{"formula": "intermediate complex in the ligand exchange ZrCl₄ + BBr₃ → ZrBrCl₃ + BBr₂Cl in the gas phase", "case": "singlet spin state, old bonds retained alongside the new", "xc": "ωB97X-D3(BJ)", "r_B–Cl (bond formed during the reaction) [Å]": 1.87, "boron-chlorine bond order from Mayer analysis for the bond that the reaction forms": 0.96}
{"formula": "reactant complex of the gas-phase ligand exchange NiH(tmeda)Cl + BH3 → NiH2(tmeda) + BH2Cl", "case": "triplet; tmeda: tetramethylethylenediamine", "xc": "ωB97X-V", "r_B–Cl (bond formed during the reaction) [Å]": 3.80, "boron-chlorine bond order from Mayer analysis for the bond that the reaction forms": 0.03}